Computed values

According to DFT-PBEsol, Ag2MgSiSe2S2 in Pc, monoclinic has a shear modulus (Hill average) of 15.61 GPa, a Young's modulus (Hill average) of 42.83 GPa, a highest zone-centre vibration of the computed cell of 505.2 cm⁻¹, an energy of mixing from MgAg2SiSe4 and MgAg2SiS4 in the Pmn21 structure of 3.682 meV/atom, a Poisson's ratio (Hill average) of 0.372 and a longitudinal speed of sound in a polycrystal of 4.128 km/s.
According to DFT-PBEsol, Fr2Se2S in Cmc21 has a shear modulus (Hill average) of 4.66 GPa, a Young's modulus (Hill average) of 12.19 GPa, a highest zone-centre vibration of the computed cell of 352.4 cm⁻¹, a Poisson's ratio (Hill average) of 0.308, a longitudinal speed of sound in a polycrystal of 1.735 km/s and a transverse speed of sound in a polycrystal of 0.914 km/s.
At the PET-MAD-S 1.6 (machine-learned potential) level, InHg2AgTe2Se2 in Fmm2, orthorhombic shows a shear modulus (Hill average) of 11.81 GPa, a Young's modulus (Hill average) of 32.40 GPa, a highest zone-centre vibration of the computed cell of 184.9 cm⁻¹, an energy of mixing from AgHg2InSe4 and AgHg2InTe4 in the I-42m structure of 9.911 meV/atom, a Poisson's ratio (Hill average) of 0.372 and a longitudinal speed of sound in a polycrystal of 2.925 km/s.
According to PET-MAD-S 1.6 (machine-learned potential), InSnIBr2 in C2/m has a shear modulus (Hill average) of 4.50 GPa, a Young's modulus (Hill average) of 11.71 GPa, a highest zone-centre vibration of the computed cell of 160.5 cm⁻¹, an energy of mixing from InSnI3 and InSnBr3 in the C2/m structure of 2.906 meV/atom, a Poisson's ratio (Hill average) of 0.300 and a longitudinal speed of sound in a polycrystal of 1.892 km/s.
According to PET-OMat-S+D3(BJ) (machine-learned potential), CdHg3Zn4Se8 in P3m1 has a shear modulus (Hill average) of 18.81 GPa, a Young's modulus (Hill average) of 50.53 GPa, an elastic constant C11 of 76.57 GPa, an elastic constant C12 of 42.24 GPa, an elastic constant C13 of 37.18 GPa and an elastic constant C33 of 98.44 GPa.
At the MACE-MPA-0 (machine-learned potential) level, Cd4BeS4Se in R3m, rhombohedral shows a shear modulus (Hill average) of 12.56 GPa, a Young's modulus (Hill average) of 34.90 GPa, an elastic constant C11 of 64.55 GPa, an elastic constant C12 of 46.09 GPa, an elastic constant C13 of 37.65 GPa and an elastic constant C33 of 109.1 GPa.
According to PET-MAD-S 1.6 (machine-learned potential), CaMg2AsP in P3m1 (1 + 1 superlattice) has a shear modulus (Hill average) of 42.70 GPa, a Young's modulus (Hill average) of 101.2 GPa, a highest zone-centre vibration of the computed cell of 312.6 cm⁻¹, a Poisson's ratio (Hill average) of 0.185, a longitudinal speed of sound in a polycrystal of 6.188 km/s and a transverse speed of sound in a polycrystal of 3.848 km/s.
According to PET-OMat-S (machine-learned potential), RhLaSi in P4/nmm, tetragonal has a shear modulus (Hill average) of 41.75 GPa, a Young's modulus (Hill average) of 102.5 GPa, an elastic constant C11 of 158.8 GPa, an elastic constant C12 of 50.02 GPa, an elastic constant C13 of 30.25 GPa and an elastic constant C33 of 73.83 GPa.
According to SevenNet-l3i5 (machine-learned potential), Al3In2N4Sb in R3m, rhombohedral (remark: doubtful: it relaxed to a cell whose proportions differ from the given one's by over 8%) has a shear modulus (Hill average) of 37.43 GPa, a Young's modulus (Hill average) of 99.35 GPa, an elastic constant C11 of 156.6 GPa, an elastic constant C12 of 66.60 GPa, an elastic constant C13 of 57.52 GPa and an elastic constant C33 of 187.7 GPa.
At the PET-OMAD-S (machine-learned potential) level, ordered KLiSe0.25S0.75 in I4mm, tetragonal shows a shear modulus (Hill average) of 17.28 GPa, a Young's modulus (Hill average) of 42.98 GPa, a highest zone-centre vibration of the computed cell of 405.4 cm⁻¹, an energy of mixing from KLiSe and KLiS in the P4/nmm structure of 3.639 meV/atom, a Poisson's ratio (Hill average) of 0.244 and a longitudinal speed of sound in a polycrystal of 4.718 km/s.
According to PET-MAD-S 1.6 (machine-learned potential), InPtRh2 in I4/mmm, tetragonal has a shear modulus (Hill average) of 70.74 GPa, a Young's modulus (Hill average) of 190.2 GPa, an elastic constant C11 of 275.9 GPa, an elastic constant C12 of 149.7 GPa, an elastic constant C13 of 179.8 GPa and an elastic constant C33 of 260.6 GPa.